DFT results

CsInTe<sub>2</sub> (I-4m2); r2SCAN+rVV10; net spin moment: 0.0 Bohr magnetons per atom
LiZrIrPt (F-43m); r²SCAN; net spin moment: 0.0 Bohr magnetons per atom
Cs<sub>2</sub>Rh<sub>2</sub>Cd<sub>4</sub>Br (P4/mmm); r²SCAN; transport spin polarisation P<sub>t</sub> (negative for minority spin): 0.0 %; lowest plasma frequency ω<sub>p</sub> along any direction: 0.35 eV; maximum plasma frequency over all directions: 3.66 eV; ρλ product: 30.9 10⁻¹⁶ Ω m²; (ρλ)_min (best transport axis): 20.8 10⁻¹⁶ Ω m²; rms Fermi velocity: 5.19 10⁵ m/s
TlCrSe<sub>2</sub> (R-3m); r2SCAN+rVV10; density ρ: 7.44 g/cm^3; energy relative to the most stable decomposition products: 7 meV atom⁻¹; cohesive energy per atom: 3.59 eV/atom; N(E<sub>F</sub>): 0.11 per eV per atom
LiSn (P4/mmm); anisotropic Eliashberg theory in PBEsol; T<sub>c</sub> obtained by solving the anisotropic Eliashberg equations: 1.5 K
ReTcZn (P-3m1); derived from r2SCAN and from Eliashberg theory (on PBEsol's linear response); μ₀H_c(0 K): 23 mT
BiGeSbO6 (P312); r²SCAN; net spin moment: 0.0 Bohr magnetons per atom
SrCaAs2O7 (P21/c); r²SCAN; average volume per atom: 15 Å³/atom
BaCuIn<sub>6</sub> (P4/mmm); r2SCAN, from the optical spectrum; ħω_p (Drude): 4.56 eV
La<sub>2</sub>AlSi<sub>2</sub> (Immm); GGA-PBEsol; electron-phonon resistivity at 300 K: 62 μΩ·cm
CsNaTe (Pnma); r2SCAN+rVV10; theoretical energy gap: 2.8 eV
Ca<sub>2</sub>TiO<sub>4</sub> (P4<sub>2</sub>/ncm); DD-r2SCANH; DD-r²SCANH E<sub>g</sub>(min. direct) − E<sub>g</sub>(fundamental): 0.03 eV